DFT results

hexagonal V<sub>2</sub>AlC(0001)/SnSe(100) (Pnma) stack; r²SCAN+rVV10 (remark: this method failed a lab check: work of separation); work of separation (WoS) 2.85 J m⁻²
tetragonal Pt<sub>2</sub>Si(112)/2H delafossite AgAlO<sub>2</sub>(10-10) stack; r²SCAN+rVV10 (remark: this method failed a lab check: work of separation); work of separation (WoS) 1.23 J m⁻²
trigonal HfS<sub>2</sub>(0001)/orthorhombic MgTi<sub>2</sub>O<sub>5</sub>(001) stack; r²SCAN+rVV10; work of separation (WoS) 0.29 J m⁻²; shortest interatomic distance across the interface 2.92 Å; interfacial dipole 0.00 eV
AgMg(110) on top of Fe2P-structured Pd<sub>2</sub>Si(0001); r²SCAN+rVV10; interfacial cleavage energy 2.28 J m⁻²; work of adhesion (limited to the metal's work of cohesion) 2.18 J m⁻²; contact angle (CA) 0 °; interfacial spacing d 2.18 Å
P-3m1 Ni2In3(10-10) on Fm-3m Rb2Te(111); r²SCAN+rVV10 (remark: this method failed a lab check: work of separation); work of separation (WoS) 0.50 J m⁻²
cubic MgTe<sub>2</sub>(100)/marcasite-type OsSb<sub>2</sub>(101) stack; r²SCAN+rVV10; work of separation (WoS) 1.04 J m⁻²; shortest interatomic distance across the interface 2.67 Å; interfacial dipole -0.07 eV
Fm-3m Ir2P(111) on P63mc PbI2(0001) [4H polytype]; r²SCAN+rVV10 (remark: this method failed a lab check: work of separation); work of separation (WoS) 0.85 J m⁻²
hexagonal LaZn<sub>5</sub>(0001)/hexagonal Tm(0001) stack; r²SCAN+rVV10; work of separation (WoS) 3.00 J m⁻²; shortest interatomic distance across the interface 2.81 Å; ΔΦ (LaZn<sub>5</sub> relative to Tm) 1.24 eV